transition-state theory on HSE06-D3(BJ)//r²SCAN+rVV10 gives the etch step (*O)SiCl3 + Cl2(g) → *OCl + SiCl4(g) (Cl2 breaking the last Si-O back bond; once the site has reacted with 2 HCl) on α-cristobalite SiO2(101) with 4.9 single silanols per nm² (1.63 nm² cell) (remark: r2SCAN+rVV10 missed its lab check on barriers; a lower path may exist) a log10 of the rate of crossing the barrier in s⁻¹ (from the gas at 1 Torr, per free site, 25 °C) of -45.1, a log10 of the rate of crossing the barrier in s⁻¹ (from the gas at 1 Torr, per free site, 250 °C) of -24.9, a log10 of the rate of crossing the barrier in s⁻¹ (from the gas at 1 Torr, per free site, 600 °C) of -14.1, a log10 of the rate constant of crossing the barrier in s⁻¹ (from the adsorbed state, 25 °C) of -39.9, a log10 of the rate constant of crossing the barrier in s⁻¹ (from the adsorbed state, 250 °C) of -18.0 and a log10 of the rate constant of crossing the barrier in s⁻¹ (from the adsorbed state, 600 °C) of -6.3.
transition-state theory on HSE06-D3(BJ)//r²SCAN+rVV10 gives the etch step NF3(g) → 2 F (each on 1 Hf) + NF (on 1 O), with the surface's Hf-O parted (NF3 breaking its N-F bond) on bare a-HfO$_{2}$ slab (1.19 nm² cell) (remark: not checked against measurements; one patch of a glass that a learned potential made) a log10 of the rate of crossing the barrier in s⁻¹ (from the gas at 1 Torr, per free site, 25 °C) of 2.6, a log10 of the rate of crossing the barrier in s⁻¹ (from the gas at 1 Torr, per free site, 250 °C) of 2.2, a log10 of the rate of crossing the barrier in s⁻¹ (from the gas at 1 Torr, per free site, 600 °C) of 2.1, a log10 of the rate constant of crossing the barrier in s⁻¹ (from the adsorbed state, 25 °C) of 6.8, a log10 of the rate constant of crossing the barrier in s⁻¹ (from the adsorbed state, 250 °C) of 9.3 and a log10 of the rate constant of crossing the barrier in s⁻¹ (from the adsorbed state, 600 °C) of 10.6.
transition-state theory on HSE06-D3(BJ)//r²SCAN+rVV10 gives the reaction SiH3CH3(g) → SiH3* + CH3* (dissociative adsorption) at two top atoms that face each other across a trough (bare Si and bare Si) on otherwise H-covered Si(110) (1.25 nm² cell) (remark: r2SCAN+rVV10 missed its lab check on barriers) a log10 of the rate of crossing the barrier in s⁻¹ (from the gas at 1 Torr, per free site, 400 °C) of -0.2, a log10 of the rate of crossing the barrier in s⁻¹ (from the gas at 1 Torr, per free site, 600 °C) of 0.3, a log10 of the rate of crossing the barrier in s⁻¹ (from the gas at 1 Torr, per free site, 800 °C) of 0.7, a log10 of the rate of crossing the barrier in s⁻¹ (from the gas at 1 Torr, per free site, 1000 °C) of 1.0, a log10 of the rate constant of crossing the barrier in s⁻¹ (from the adsorbed state, 400 °C) of 6.7 and a log10 of the rate constant of crossing the barrier in s⁻¹ (from the adsorbed state, 600 °C) of 7.6.
transition-state theory on RPBE//r²SCAN+rVV10 gives the etch step (*Ge)GeH3 + H2O(g) → *GeH + GeH3(OH)(g) (H2O breaking the last Ge-Ge back bond) on H-Ge(111) surface with each top Ge atom singly terminated (1.25 nm² cell) (remark: r2SCAN+rVV10 missed its lab check on barriers) a log10 of the rate of crossing the barrier in s⁻¹ (from the gas at 1 Torr, per free site, 25 °C) of -27.1, a log10 of the rate of crossing the barrier in s⁻¹ (from the gas at 1 Torr, per free site, 250 °C) of -14.8 and a log10 of the rate of crossing the barrier in s⁻¹ (from the gas at 1 Torr, per free site, 600 °C) of -8.1.
transition-state theory on ωB97M-V//r²SCAN+rVV10 gives the reaction HCl(g) → Cl* + H* (dissociative adsorption) at two atoms of one trimer (bare As and bare As) on clean GaAs(111)B-2×2 (1.66 nm² cell) (remark: r2SCAN+rVV10 missed its lab check on barriers; a lower path may exist) a log10 of the rate of crossing the barrier in s⁻¹ (from the gas at 1 Torr, per free site, 400 °C) of -6.6, a log10 of the rate of crossing the barrier in s⁻¹ (from the gas at 1 Torr, per free site, 550 °C) of -4.8, a log10 of the rate of crossing the barrier in s⁻¹ (from the gas at 1 Torr, per free site, 700 °C) of -3.5, a log10 of the rate constant of crossing the barrier in s⁻¹ (from the adsorbed state, 400 °C) of 0.7 and a log10 of the rate constant of crossing the barrier in s⁻¹ (from the adsorbed state, 550 °C) of 2.8.
transition-state theory on HSE06-D3(BJ)//r²SCAN+rVV10 with a ωB97M-V cluster correction predicts that the reaction Si3H8(g) → Si2H5* + SiH3* (dissociative adsorption; Si2H5 goes to the Ge atom and SiH3 to the Sn atom) at the two atoms of one dimer (bare Ge and bare Sn) on otherwise H-covered Ge(001)-2×1 (2.56 nm² cell) (remark: r2SCAN+rVV10 missed its lab check on barriers; one fragment hasn't reached its own site) has a log10 of the rate of crossing the barrier in s⁻¹ (from the gas at 1 Torr, per free site, 300 °C) of 2.8, a log10 of the rate of crossing the barrier in s⁻¹ (from the gas at 1 Torr, per free site, 400 °C) of 2.4, a log10 of the rate of crossing the barrier in s⁻¹ (from the gas at 1 Torr, per free site, 500 °C) of 2.2, a log10 of the rate constant of crossing the barrier in s⁻¹ (from the adsorbed state, 300 °C) of 8.6, a log10 of the rate constant of crossing the barrier in s⁻¹ (from the adsorbed state, 400 °C) of 9.1 and a log10 of the rate constant of crossing the barrier in s⁻¹ (from the adsorbed state, 500 °C) of 9.4.
transition-state theory on RPBE//r²SCAN+rVV10 gives the reaction N-H* + WF6 → N-WF5* + HF (first ligand exchange) on β-Si$_{3}$N$_{4}$(10$\bar{1}$0) functionalized with 4.5 NH$_{2}$ and 4.5 NH per square nanometer (1.32 nm² cell) (remark: r2SCAN+rVV10 missed its lab check on barriers; other bonds change too) a log10 of the rate of crossing the barrier in s⁻¹ (from the gas at 1 Torr, per free site, 200 °C) of -8.4, a log10 of the rate of crossing the barrier in s⁻¹ (from the gas at 1 Torr, per free site, 300 °C) of -6.8 and a log10 of the rate of crossing the barrier in s⁻¹ (from the gas at 1 Torr, per free site, 400 °C) of -5.7.